At the TASK level, V_P near the Al2O3/InP(001) interface with In termination (1.9 Å into the InP from interface 2, the lower cation-terminated (001) face of InP against Al2O3, at a site bonded to 4 In) (remark: one site in one model; one charge is only metastable; includes a wider rearrangement of the stack; the same calculation in HSE06 missed its lab check) shows a 0/-1 CTL relative to the InP VBM of 2.05 eV and a 0/-3 CTL relative to the InP VBM of 1.80 eV.

According to TASK, V_P near the HfO2/InP(001) interface with In termination (depth 8.0 Å into InP from interface 1 (top cation-terminated InP(001)/HfO2 interface), bonded to 4 In) (remark: one site in one model; one charge is only metastable; not converged with the cell's size; the same calculation in HSE06 missed its lab check) has a +3/+1 CTL relative to the InP VBM of -0.16 eV and a +2/+1 CTL relative to the InP VBM of -0.42 eV.